DFT results

| compound | space group | theory | energy separation between the two highest valence bands [eV] |
|---|---|---|---|
| CsLa2Ag3S5 | Cmcm | r2SCAN+rVV10 | 0.00 |